| compound | system | functional | remark | result |
|---|---|---|---|---|
| SiH3N(C(CH3)(NCH(CH3)2))(CH(CH3)2)* on Co/Si-terminated CoSi2(110) | - | RPBE//rev-vdW-DF2 | the same calculation in rev-vdW-DF2 missed its lab check; a lower, chelated state may have been missed; some starts fell apart, so it may be short-lived | surface binding energy of the adsorbate, E_b (negative if bound) 1.52 eV |
| N2H4 adsorbed on Rh(111) precovered with 9.9 CO per nm² | 1.01 nm² cell | optB88-vdW//rev-vdW-DF2 | the same calculation in rev-vdW-DF2 missed its lab check on clean surfaces | surface binding energy of the adsorbate, E_b (negative if bound) -1.93 eV; adsorption energy penalty vs. the clean surface (positive = weaker binding) -0.40 eV |
| SiHMe3 adsorbed on fluorinated anatase TiO2(101), with 5.2 terminal F and 5.2 bridging F per nm² | coverage 0.86 per nm², intact | RPBE-D3//r²SCAN+rVV10 | not checked against measurements; at best metastable, as a reacted form is lower in r2SCAN+rVV10 | adsorption energy, negative when adsorption is favourable -0.40 eV |
| C2H4 on hydroxylated wz-ZnO(0001) with 5.6 nm⁻² bridging OH | adsorbed as the whole molecule, 0.92 per square nanometre | RPBE-D3//r²SCAN+rVV10 | not checked against measurements; the slab has an unscreened polarization field; a bond of the surface opens | adsorption energy, negative when adsorption is favourable -0.83 eV |
| adsorbed F atom on N-precovered Ir(111), N precoverage 3.9 × 10¹⁴ cm⁻² | slab cell with a surface area of 1.03 nm² | RPBE//rev-vdW-DF2 | the same calculation in rev-vdW-DF2 missed its lab check on clean surfaces | surface binding energy of the adsorbate, E_b (negative if bound) -3.11 eV; adsorption energy penalty vs. the clean surface (positive = weaker binding) 0.07 eV |
| chd adsorbed on Mo(110) precovered with 10.7 O per nm² | 1.12 nm² cell, chd: 1,3-cyclohexadiene | rev-vdW-DF2 | this method missed its lab check on clean surfaces; the layer rearranges into a higher form than its reference, and a lower one may exist; the layer has a lower arrangement that the search missed | surface binding energy of the adsorbate, E_b (negative if bound) -2.10 eV; adsorption energy penalty vs. the clean surface (positive = weaker binding) 0.57 eV |
| SiH3Cl on Si-terminated NbSi2(10-12) with 16.3 F atoms per nm² preadsorbed | slab cell with a surface area of 1.53 nm² | RPBE//rev-vdW-DF2 | the same calculation in rev-vdW-DF2 missed its lab check on clean surfaces; the surface itself rearranges; an adsorbed state may be short-lived; it may split as it lands; the layer has a lower arrangement that the search missed; may include a further rebuilding of the surface | surface binding energy of the adsorbate, E_b (negative if bound) 0.15 eV |
| acetic acid adsorbed on α-cristobalite SiO2(101) with 4.9 Cl per nm² | coverage 0.61 per nm², intact | ωB97M-V//r²SCAN+rVV10 | not checked against measurements | adsorption energy, negative when adsorption is favourable -0.48 eV |
| MoO2Br2 adsorbed on Si-terminated tetragonal MoSi2(112) precovered with 6.5 CH3 per nm² | 1.24 nm² cell | optB88-vdW//rev-vdW-DF2 | the same calculation in rev-vdW-DF2 missed its lab check on clean surfaces; the surface itself rearranges; the layer rearranges into a higher form than its reference, and a lower one may exist; it may split as it lands; the layer has a lower arrangement that the search missed; may include a further rebuilding of the surface | surface binding energy of the adsorbate, E_b (negative if bound) -1.67 eV |
| PF3 on the Si-terminated RhSi(011) surface (MnP type, axes b < a < c) with a precoverage of 15.2 Si per nm² | slab cell with a surface area of 1.58 nm² | RPBE//rev-vdW-DF2 | the same calculation in rev-vdW-DF2 missed its lab check on clean surfaces | surface binding energy of the adsorbate, E_b (negative if bound) 0.18 eV |
| CO2 adsorbed on the Ru(10-15) surface precovered with 14.8 × 10^14 O atoms/cm² | slab cell with a surface area of 1.35 nm² | RPBE//rev-vdW-DF2 | the same calculation in rev-vdW-DF2 missed its lab check on clean surfaces; the search may have missed a lower arrangement of the layer | surface binding energy of the adsorbate, E_b (negative if bound) 0.40 eV |
| HNMe2 adsorbed on zinc-blende ZnS(110), with one H2S for each top Zn, a third of them split into SH and H | adsorbed as the whole molecule, 0.82 per square nanometre | HSE06-D3//r²SCAN+rVV10 | not checked against measurements; the surface is metastable, as it has a lower form; at best metastable, as a reacted form is lower in r2SCAN+rVV10 | adsorption energy, negative when adsorption is favourable -0.47 eV |
| Hdmap adsorbed on Al-terminated Ni2Al3(10-11) | Hdmap: 1-dimethylamino-2-propanol | optB88-vdW//rev-vdW-DF2 | the same calculation in rev-vdW-DF2 missed its lab check | surface binding energy of the adsorbate, E_b (negative if bound) -1.41 eV; ΔE_form (ref. CH4(g), H2O(g), NH3(g), H2(g)) 3.07 eV |
| C2H6-adsorbed slab of hydroxylated β-Ga2O3(010) with 5.8 terminal OH and 5.8 bridging OH per nm² | adsorbed as the whole molecule, 0.73 per square nanometre | rev-vdW-DF2//r²SCAN+rVV10 | not checked against measurements | adsorption energy, negative when adsorption is favourable -0.27 eV |
| SiCl4 on Co/Si-terminated CoSi(100) in the presence of preadsorbed PF3 (3.4 × 10¹⁴ cm⁻²) | slab cell with a surface area of 1.17 nm² | rev-vdW-DF2 | this method missed its lab check on clean surfaces | surface binding energy of the adsorbate, E_b (negative if bound) -0.67 eV; adsorption energy penalty vs. the clean surface (positive = weaker binding) -0.04 eV |
| Co(acac)2 adsorbed on Al/Co-terminated CoAl(110) | acac: acetylacetonate | r²SCAN+rVV10//rev-vdW-DF2 | the same calculation in rev-vdW-DF2 missed its lab check; the energy of spin polarization is rev-vdW-DF2's; the program warned about an electronic state; may be bound too weakly, as this method favours another spin; the slab's lower magnetic state isn't used | surface binding energy of the adsorbate, E_b (negative if bound) -3.38 eV |